RhNiZn2 (P4/mmm); MACE-MPA-0 (machine-learned potential); enthalpy of formation: -0.3 eV per atom
K2SeI4 (I4/mmm); DFT-HSE06; enthalpy of formation: -1.0 eV per atom
digallium pentatelluride (C2/m); r²SCAN+rVV10; enthalpy of formation: -0.3 eV per atom
CuAuScMg (F-43m); vdW-DF; enthalpy of formation: -0.5 eV per atom
ordered Zr1.5Ti0.5N2O (Amm2); DFT-PBEsol (remark: doubtful: it relaxed to a cell whose proportions differ from the given one's by over 8%); enthalpy of formation: -2.1 eV per atom
ordered Hf0.5Ti0.5As0.5P0.5 (P63mc); DFT-HSE06 (remark: doubtful: it includes the strain energy of another functional's geometry); enthalpy of formation: -1.3 eV per atom
RhNaCs2Cl6 (Fm-3m); WC (remark: doubtful: it includes the strain energy of another functional's geometry); enthalpy of formation: -1.5 eV per atom
Sn3CuLa (I4mm); DFT-r2SCAN; enthalpy of formation: -0.4 eV per atom
MgCdCaSi2 (I-4m2); TPSS; enthalpy of formation: -0.3 eV per atom
ordered PbCdSe1.5Te0.5 (Pm); SevenNet-l3i5 (machine-learned potential); enthalpy of formation: -0.5 eV per atom
ordered TaCuSiAs0.5P0.5 (P4mm); AM05; enthalpy of formation: -0.4 eV per atom
AuLaOSe (P4/nmm); r²SCAN+D3(BJ); enthalpy of formation: -2.1 eV per atom
Ti4WC5 (I4/m); PET-OMAD-S (machine-learned potential); enthalpy of formation: -0.8 eV per atom
TlRb2CsCl4 (I4/mmm); DFT-r2SCAN; enthalpy of formation: -2.0 eV per atom
LaRb3I6 (C2/m); SevenNet-0 (machine-learned potential); enthalpy of formation: -1.7 eV per atom
ordered Zn1.5Cd0.5BiPN4 (P1); r²SCAN+SOC; enthalpy of formation: -0.1 eV per atom